Calculated properties

Task: estimate the scalar-relativistic ωB97M-V result for a free pair of neutral oxygen and magnesium atoms (lowest-energy state found, zero impact parameter, as a function of c.m. collision energy) (remark: not checked against measurements).
Answer: distance of closest approach (at 1000 eV) 0.3029 Å and distance of closest approach (at 3000 eV) 0.1723 Å

Q: What does HSE06 on r2SCAN geometries give for a Ga atom (bonded to 5 O; 3.67 Å from the defect) at an O vacancy (charge 0; the missing O was bonded to 3 Ga; nearest metals Ga at 1.6 Å, Ga at 1.6 Å, Ga at 1.9 Å, Ga at 3.4 Å and Ga at 3.5 Å) in a-Ga2O3 (remark: such values missed their lab check; a learned potential made the glass)?
A: The quadrupole coupling C_Q of ⁷¹Ga is -15.7 MHz.

Q: What does r²SCAN give for a self-supporting film (orientation (0001), thickness 1.08 nm) of Os (space group P6_3/mmc) (5 atomic layers thick, [11-20] transport direction, T = 300 K) (remark: not checked against measurements)?
A: The ballistic conductance per width is 21.9 G₀/nm, the ballistic conductance per cross-sectional area is 1.57 ×10¹⁵ S/m², the ratio to the bulk's ballistic conductance per area is 1.34 and the ratio to the bulk's conductivity (at the same constant relaxation time) is 1.08.

Q: What does CCSD(T)//ωB97X-D3(BJ) give for the HfI3 + HI abstraction channel of the gas-phase H + HfI4 reaction (remark: the same calculation in ωB97M-V missed its lab check on activation energies; the saddle lies below the separated products; a lower saddle may exist; part of the path wasn't followed, so the barrier may be higher; strong spin-orbit coupling is left out; its basis overbinds saddles with such heavy atoms, so the barrier is probably too low)?
A: The transition-state enthalpy at 298 K (relative to the separated reactants, doublet path) is 50.3 kJ/mol.

Q: What does r²SCAN give for the Σ73 (1 1 12)[1-10] symmetric tilt grain boundary in bcc W?
A: The shortest W-W distance is 2.60 Å.

Task: estimate the GGA-PBEsol result for rutile TiO2 with 2 Ti replaced by Ga and 1 oxygen vacancy in a supercell of 8 formula units (lowest-energy configuration found, (101) film epitaxially strained to RuO2, space group P1, ideal rutile axes, single domain at 0 K and constant strain) (remark: the same calculation in r2SCAN+rVV10 missed its lab check; for one orientation of the dopants; undoped rutile TiO2 comes out much too soft).
Answer: permittivity between fields of ±1 MV/cm (normal to the film) 86.4, polarization induced by 1 MV/cm (normal to the film, in the stiffer sense) 6.88 μC/cm² and energy density stored at 1 MV/cm (normal to the film, in the stiffer sense) 3.35 J/cm³

Q: What does r²SCAN give for a Zn atom (bonded to 4 O; 3.23 Å from the defect) at interstitial H (charge -1; as a hydroxyl; nearest metals Zn at 2.4 Å, Ga at 2.6 Å, In at 2.6 Å, In at 2.7 Å and Ga at 2.9 Å) in amorphous InGaZnO4 with a low mass density of 5.24 g cm⁻³ (remark: not checked against measurements; a learned potential made the glass; metals trap two of the electrons, and in HSE06 such forms are almost never as stable as charge +1; without the cell's charged background, about 0.2 eV higher per unit of positive charge; with the core hole its sign may differ)?
A: The initial-state Zn 1s binding-energy shift (relative to its element's mean in the defect-free film) is -0.14 eV and the initial-state Zn 1s binding-energy shift (relative to the same atom without the defect) is 0.13 eV.

Task: estimate the r2SCAN+rVV10 result for one Cs atom on free-standing graphene with a divacancy whose 4 rim atoms each carry one H (at the transition state for passing through).
Answer: distance from the sheet's mid-plane 0.00 Å, Bader charge of Cs 0.82 e, shortest Cs-H distance 2.48 Å, shortest Cs-C distance 2.56 Å and deformation energy of the sheet 5.52 eV

Task: estimate the ωB97M-V without VV10//ωB97X-D3(BJ) result for gaseous GeS2 (name: germanium disulfide) (remark: not checked against measurements).
Answer: mean static electronic polarizability 11.0 Å³

Task: estimate the vdW-DF2 result for CF4 adsorbed on the clean Ir(111) surface (coverage 0.98 × 10¹⁴ cm⁻², molecular state) (remark: the same calculation in r2SCAN+rVV10 missed its lab check).
Answer: adsorption energy (negative if bound) -0.18 eV

Q: What does r2SCAN+rVV10 give for the band of the Al-N stretch of NH2 bonded to Al (mixed with the motion of the slab's own bonds; one mode per cell) at the reacting site after the step N-H* + HfCl4 → N-HfCl3* + HCl on NH2/H-terminated AlN(10-10) (one NH2 on each surface Al, one H on each surface N) (computational cell 0.9 nm² in area) (remark: the product may have lower forms)?
A: The mean length of the stretching bonds is 1.820 Å.

Q: What does r2SCAN+rVV10 give for S on Mo's site in free-standing monolayer MoS2 (2H) under 2% biaxial tension (remark: not checked against measurements)?
A: The formation energy when neutral (from α-S and bcc Mo) is 6.01 eV, the formation energy when neutral (Mo-rich) is 7.38 eV and the formation energy when neutral (S-rich) is 3.27 eV.

Task: estimate the r2SCAN+rVV10 result for a free-standing (010) film of 6 cation layers cut from monoclinic (P21/c) Hf0.5Zr0.5O2 (Hf and Zr in alternate planes, at +3% biaxial strain, bare) (remark: not checked against measurements).
Answer: mean cation Bader charge in cation layer 1 (counted from the face with the higher vacuum level) 2.62 e, mean cation Bader charge in cation layer 2 (counted from the face with the higher vacuum level) 2.67 e, mean cation Bader charge in cation layer 3 (counted from the face with the higher vacuum level) 2.67 e, mean cation Bader charge in cation layer 4 (counted from the face with the higher vacuum level) 2.67 e, mean cation Bader charge in cation layer 5 (counted from the face with the higher vacuum level) 2.66 e and mean cation Bader charge in cation layer 6 (counted from the face with the higher vacuum level) 2.63 e

Task: estimate the ωB97M-V//ωB97X-D3(BJ) result for the gas-phase dissociative electron attachment e⁻ + TaEtCl → TaCl⁻ + C2H5 (remark: not checked against measurements; a ground state's spin is unsure).
Answer: thermochemical threshold energy at 0 K 2.05 eV

Q: What does DD-RSH-CAM give for interstitial Ru in alpha-AlF3 (space group R-3c) (remark: a lower state may be missing; less sure for a partly filled d or f shell; the host's gap may be too wide; this method missed its lab check)?
A: The transition level above valence band (-2/-4) is 14.41 eV and the transition level below conduction band (-2/-4) is 1.10 eV.

Q: What does ωB97X-D3(BJ) give for gaseous RuO2I2 (name: diiododioxoruthenium)?
A: The zero-point energy is 0.221 eV, the lowest harmonic wavenumber is 76 cm-1 and the highest harmonic wavenumber is 1073 cm-1.